Simulation summary

## (10-11)-oriented Zr5FeSb3 surface (space group P63/mcm, #193), Sb termination above Zr
DFT (r2SCAN) results
WF: 3.8 eV

## Zr2Ti2GeSi (space group P4mm), (101) surface, ending in half a plane of Zr over Zr and Ti
DFT (r2SCAN) results
WF: 3.2 eV

## (103)-oriented Ruddlesden-Popper Sr3Fe2O7 surface, O termination above half a plane of Sr and FeO
DFT (r2SCAN) results
WF: 4.3 eV

## (10-11)-oriented Zr4SbAsP2 surface (space group P-6m2, #187), Zr termination above P
DFT (r2SCAN) results
WF: 3.2 eV

## (10-10)-oriented TiP-type ZrAs surface, As (out of Zr2As) termination above 2 Zr (out of Zr2As) and 2 As
DFT (r2SCAN) results
WF: 4.1 eV

## Zr2Co2In (space group P4/mbm), (110) surface, ending in half a plane of In over Zr
DFT (r2SCAN) results
WF: 4.0 eV

## (011)-oriented Sc3HfCo4 surface (space group Pmmm, #47), Sc (out of ScCo) termination above ScCo and HfCo
DFT (r2SCAN) results
WF: 3.4 eV

## (111)-oriented delta′-LiAl3 surface (space group Pm-3m, #221), LiAl3 termination above LiAl3
DFT (r2SCAN) results
WF: 4.0 eV

## HfTaCr4 (space group F-43m), (100) surface, ending in half a plane of Hf over 2 Cr
DFT (r2SCAN) results
WF: 3.9 eV

## (100)-oriented Bi2NiO6 surface (space group P42/mnm, #136), 3 O termination above Bi2Ni
DFT (r2SCAN) results
WF: 6.8 eV

## (0001)-oriented HoAgPb surface (space group P63mc, #186), Ag termination above Pb
DFT (r2SCAN) results
WF: 4.7 eV

## GdNiP (space group P63/mmc), (10-10) surface, ending in 0.5 Gd (out of 2 Gd) over Ni (out of NiP), P (out of NiP), 1.5 Gd (out of 2 Gd) and NiP
DFT (r2SCAN) results
WF: 2.9 eV

## (010)-oriented LuNiSn4 surface (space group Cmmm, #65), 2 Sn termination above Ni
DFT (r2SCAN) results
WF: 4.3 eV

## Co2Ta9S6 (space group P-62m), (10-11) surface, ending in Ta (out of TaS) over S (out of TaS) and Co
DFT (r2SCAN) results
WF: 3.9 eV

## (110)-oriented NiPt3 surface (space group Cmmm, #65), NiPt termination above 2 Pt
DFT (r2SCAN) results
WF: 5.2 eV

## (10-11)-oriented SrRu2O8 surface (space group R-3, #148), O termination above RuO
DFT (r2SCAN) results
WF: 6.3 eV

## (0001)-oriented NdAu3Al7 surface (space group R-3c, #167), half a plane of Al termination above Au3Al
DFT (r2SCAN) results
WF: 4.4 eV

## (001)-oriented IrAl4Ge surface (space group I41/amd, #141), half a plane of Al termination above IrGe
DFT (r2SCAN) results
WF: 4.2 eV

## delta-NiIn (space group Pm-3m), (111) surface, ending in Ni over In
DFT (r2SCAN) results
WF: 4.5 eV

## MnCoB3 (space group Cmcm), (131) surface, ending in CoB3 over Mn
DFT (r2SCAN) results
WF: 5.0 eV

## (010)-oriented Mn3Al2B2 surface (space group Cmmm, #65), half a plane of Mn termination above Al
DFT (r2SCAN) results
WF: 3.9 eV

## (001)-oriented YPd5As surface (space group P4/mmm, #123), half a plane of As termination above 2 Pd
DFT (r2SCAN) results
WF: 5.2 eV

## (0001)-oriented Zr5Si3N surface (space group P63/mcm, #193), Zr3Si3 termination above Zr2N
DFT (r2SCAN) results
WF: 4.1 eV

## (001)-oriented Sr3Pd3Zn surface (space group Cmcm, #63), half a plane of Zn termination above Pd
DFT (r2SCAN) results
WF: 3.1 eV

## (10-11)-oriented Ca3Ga3Ge3O14 surface (space group P321, #150), 2 O termination above Ga
DFT (r2SCAN) results
WF: 6.3 eV

## (001)-oriented La2Pd2AsPO2 surface (space group P4mm, #99), La termination above 2 O, La and P
DFT (r2SCAN) results
WF: 3.2 eV

## (001)-oriented Hf2Zn surface (space group I4/mmm, #139), Hf termination above Hf
DFT (r2SCAN) results
WF: 3.8 eV

## (0001)-oriented Cu3TaTe3Se surface (space group R3m, #160), 3 Cu termination above Se
r2SCAN+rVV10 results
WF: 5.5 eV

## TiGeSi (space group Fdd2), (001) surface, ending in Ge over Ti
DFT (r2SCAN) results
WF: 4.7 eV

## (01-12)-oriented Mn2TiV3(PO4)6 surface (space group R3, #146), half a plane of Mn termination above 2 O
DFT (r2SCAN) results
WF: 6.2 eV

## (110)-oriented ZrTi2Al4 surface (space group I4/mmm, #139), Al termination above 2 Ti
DFT (r2SCAN) results
WF: 4.5 eV

## (021)-oriented Ti6NbZn5 surface (space group Cmmm, #65), half a plane of Ti termination above Zn, Ti and Zn
DFT (r2SCAN) results
WF: 3.7 eV